| Crystal | Space group | Case | Theory | Remark | Result |
|---|---|---|---|---|---|
| tetragonal BaTiO3 | P4mm | Ir on Ba's site | DFT (r2SCAN) | the perfect host is probably unstable at 0 K | distance from the Ir atom to its nearest neighbour, O (charge +2) 1.93 Å; displacement of the Ir atom from the lattice site (charge +2) 1.01 Å; distance from the Ir atom to its nearest neighbour, O (charge +1) 1.94 Å; displacement of the Ir atom from the lattice site (charge +1) 1.03 Å; distance from the Ir atom to its nearest neighbour, O (charge 0) 1.97 Å; displacement of the Ir atom from the lattice site (charge 0) 1.53 Å |
| HfSiO4 | I41/amd | Ir on Si's site | hybrid DFT (HSE06) | - | distance from the Ir atom to its nearest neighbour, O (charge -1) 1.88 Å; displacement of the Ir atom from the lattice site (charge -1) 0.06 Å; distance from the Ir atom to its nearest neighbour, O (charge -2) 1.95 Å; displacement of the Ir atom from the lattice site (charge -2) 0.82 Å; distance from the Ir atom to its nearest neighbour, O (charge -4) 1.97 Å; displacement of the Ir atom from the lattice site (charge -4) 0.84 Å |
| YAG (Y3Al5O12) | Ia-3d | Ir on Y's site | DD-RSH-CAM | - | distance from the Ir atom to its nearest neighbour, O (charge -2) 2.06 Å; displacement of the Ir atom from the lattice site (charge -2) 1.09 Å |
| alpha-TeO2 | P41212 | Ir on Te's site | DFT (r2SCAN) | - | distance from the Ir atom to its nearest neighbour, O (charge -3) 2.07 Å; displacement of the Ir atom from the lattice site (charge -3) 0.72 Å; distance from the Ir atom to its nearest neighbour, O (charge -5) 2.06 Å; displacement of the Ir atom from the lattice site (charge -5) 0.80 Å |